## Zr4I8BrCl3 [Cm]
HSE06+D3 results
E_mix (ref. ZrI2Cl and ZrI2Br, both Amm2): 0.097 meV/atom

## Zr2I4BrCl [Pm]
OFR2 results
remark: doubtful: it includes the strain energy of another functional's geometry
E_mix (ref. ZrI2Cl and ZrI2Br, both Amm2): 0.093 meV/atom